ULi3O4 (I4/mmm), (100) facet, d_slab = 8.9 Å; DFT-PBEsol; average nearest-neighbor distance 2.050 Å; slab thickness between the outermost nuclei 6.785 Å; shortest interatomic contact 1.970 Å
CrSr2N3 (P-1), (001) facet, d_slab = 12.1 Å; DFT-PBEsol; computed minimum direct band gap 1.035 eV
CuSrSb (P63/mmc); DFT-HSE06 (remark: doubtful: it includes the strain energy of another functional's geometry); formation enthalpy -0.86 eV atom⁻¹
GaIr2LaGe (P4/nmm), (100) facet, d_slab = 6.3 Å; HISS (remark: doubtful: it includes the strain energy of another functional's geometry); surface energy 1.56 J/m^2
HfSeTe (C2/m), sheet, layer number N = 1; r2SCAN+D3(BJ); average nearest-neighbor distance 2.736 Å; out-of-plane distance between the outermost atoms 3.577 Å; a-axis length 3.883 Å; lattice parameter b 6.698 Å
InHgPSe (R3m), (11-20) facet, d_slab = 6.3 Å; r2SCAN+SOC; E_vac − E_CBM 4.24 eV
AlTaTi (P63/mmc), (10-10) facet, d_slab = 3.9 Å; r2SCAN+rVV10; surface energy 2.66 J/m^2
YPd2ZnGa2 (P-3m1); DFT-r2SCAN; formation enthalpy -0.72 eV atom⁻¹
Pb2Rb2KCl8 (P-1); TM (remark: doubtful: it includes the strain energy of another functional's geometry); formation enthalpy -1.49 eV atom⁻¹
RuTiSi (P-62m); DFT (LDA); computed band gap E_g 0.00 eV
Pt2RuSc3 (P4/mmm), (110) facet, d_slab = 4.6 Å; DFT-r2SCAN; surface energy 1.61 J/m^2
AuPtCa2 (Amm2); rev-vdW-DF2; N(E) within ~0.2 eV of E_F 0.347 states/eV per atom; ⟨v_F⟩ 6.826 10⁵ m/s
Pd2ScMg2 (P-3m1), Mg-site Zn, substituted fraction x = 1/12; DFT-r2SCAN; N(E) within ~0.4 eV of E_F 0.523 states/eV per atom
WVGeSi3 (P4mm), (110) facet, d_slab = 11.3 Å; rMS-RPBEl; work function Φ 4.05 eV
V2Mg2SrO8 (R3m); MGGAC (remark: doubtful); directionally averaged hole effective mass (harmonic mean) 2.067 mₑ
Nb2Fe3Co (R-3m), Pd substituting for Co, 1 in 4; OFR2 (remark: doubtful: it includes the strain energy of another functional's geometry); substitution energy E_sub 0.36 eV
GaAu2PdSc4 (R-3m), Ga-site In, substituted fraction x = 1/4; DFT-HSE06; N(E) within ~0.4 eV of E_F 0.490 states/eV per atom
In3Yb, (111) film, roughly 8 Å in thickness, outermost In sites occupied by Ga; DFT-PBEsol (remark: doubtful); N(E) within ~0.2 eV of E_F 0.599 states/eV per atom
P2S3 (Pmn21), sheet, 2 layers; r2SCAN+D3(BJ); directionally averaged hole effective mass (harmonic mean) 3.194 mₑ
Sn6Ti2S2AsSe13 (Cm); rVV10; N(E) within ~0.4 eV of E_F 0.334 states/eV per atom
η-Fe5Si3, Fe-site Li (8-fold site), 5% Li doping; DFT-HSE06; N(E) within ~0.4 eV of E_F 0.238 states/eV per atom; spin polarization near the Fermi level -24.27 %; cell spin magnetic moment 39.67 μB; largest on-site spin moment 2.642 μB
Al3Ga2IrSc3 (P-62m), (10-10) facet, d_slab = 5.7 Å; DFT-r2SCAN; work function Φ 3.49 eV
SnPdSe4 (C2/m), neutral Sn vacancy defect, 36-atom host supercell, chemical potentials taken from the elemental phases; optB88-vdW (remark: doubtful: it includes the strain energy of another functional's geometry); ΔE_f 2.79 eV
FeAgO2, (001) film, thickness ≈ 10 Å, indices referred to the ordered cell, Na substituted for the outermost Ag; DFT-HSE06 (remark: doubtful: the run may have ended in a false, metastable or unconverged electronic or spin state); largest on-site spin moment 2.572 μB